Calculated properties

* AgCu3Au4Sn4 (C2/m), (010) surface, 13.1 Å film: r2SCAN+D3(BJ)-ATM (remark: doubtful: the k-mesh, or the interpolation on it, may be too coarse) work function φ 4.7 eV
* VTeI (P2<sub>1</sub>/m), atomically thin sheet, 1 layer: HSE06+D3 calculated energy gap 1.1 eV
* Ti<sub>4</sub>InGeC<sub>2</sub> (11-20) surface (P-6m2), 4.6 Å film: HISS (remark: doubtful: it includes the strain energy of another functional's geometry) E<sub>surf</sub> 2.5 J m-2
* FrSeO2F (P21/m), (010) surface, 9.9 Å film: BEEF-vdW (remark: doubtful: it includes the strain energy of another functional's geometry) E<sub>surf</sub> 0.2 J m-2
* Na<sub>4</sub>InBr<sub>5</sub>, (100)-oriented slab, about 14 Å thick ({310} on the underlying cubic axes), with K for the outermost Na: HSE06 electron affinity (EA) 1.2 eV
* Cu<sub>3</sub>PSe<sub>4</sub> (I-42m), Ge on the P site, 1 in 4: r²SCAN length of lattice vector a 5.497 angstrom, cell length c 10.92 angstrom, ⟨d<sub>NN</sub>⟩ (dopant site, 4-fold coordination) 2.390 angstrom, relative variation of the volume per atom 0.824 %
* Ag<sub>4</sub>Sn<sub>2</sub>Se<sub>5</sub> (P-1): PBEsol density of states within about 0.4 eV of the Fermi energy 0.452 states/eV per atom
* K<sub>5</sub>AuCl<sub>4</sub> (110) surface (C2/m), 12.6 Å film: r2SCAN+D3(BJ)+SOC (remark: doubtful: it includes the strain energy of another functional's geometry) E<sub>surf</sub> 0.4 J m-2
* PbO<sub>2</sub> (Pnma), W on the Pb site, 1 in 8: PBEsol density of states within about 0.4 eV of the Fermi energy 0.141 states/eV per atom
* Pd<sub>3</sub>In (Pm-3m), Ru on the In site, 1 in 8: HSE06 (remark: doubtful) M<sub>tot</sub> per cell 3.245 Bohr magnetons
* Ba<sub>2</sub>MgRuO<sub>6</sub> (Fm-3m): LDA (remark: not the ground state) density of states within about 0.4 eV of the Fermi energy 0.511 states/eV per atom, DOS spin polarization near E<sub>F</sub> 27.00 %, max. atomic spin moment m<sub>s</sub> 0.826 Bohr magnetons
* Ca<sub>2</sub>Pt<sub>3</sub>InGa<sub>4</sub> (C222), Zn on the Ga site (site 1 of 3), 1 in 12: HSE06 (remark: doubtful: it includes the strain energy of another functional's geometry) substitution energy 0.4 eV